Within r²SCAN, HgAlS$_{2}$ (space group Amm2, orthorhombic) is found to have an electronic permittivity of 6.12.
Within r²SCAN, Sn$_{3}$SeS$_{2}$ (space group P2$_{1}$/c, monoclinic) is found to have an electronic permittivity of 11.87, a lowest optical vibration at Γ of 36 cm⁻¹ and a highest vibration at Γ, with the longitudinal shift of 283 cm⁻¹.
Within r²SCAN, BiAuO$_{2}$ (space group P2$_{1}$/m, monoclinic) is found to have an electronic permittivity of 6.70, a lowest optical vibration at Γ of 57 cm⁻¹, a highest vibration at Γ, with the longitudinal shift of 648 cm⁻¹ and a mean frequency of the polar vibrations of 73 cm⁻¹.
Sr$_{2}$WO$_{5}$ (space group Pna2$_{1}$, orthorhombic) was studied in r²SCAN, where its electronic permittivity equals 4.05, its lowest optical vibration at Γ equals 31 cm⁻¹, its highest vibration at Γ, with the longitudinal shift equals 874 cm⁻¹ and its mean frequency of the polar vibrations equals 95 cm⁻¹.
Within r²SCAN, ScAlSe3 (space group Cmc21, no. 36) is found to have an electronic permittivity of 6.41.
CdThSe$_{3}$ (space group Cmcm, orthorhombic) was studied in r²SCAN, where its electronic permittivity equals 8.93.
Within r²SCAN, Rb$_{3}$Lu$_{2}$(AsO$_{4}$)$_{3}$ (space group C2/c, monoclinic) is found to have an electronic permittivity of 3.01, a lowest optical vibration at Γ of -9 cm⁻¹ and a highest vibration at Γ, with the longitudinal shift of 936 cm⁻¹.
LiRaLaCl6 (space group P3) was studied in r²SCAN, where its electronic permittivity equals 3.30.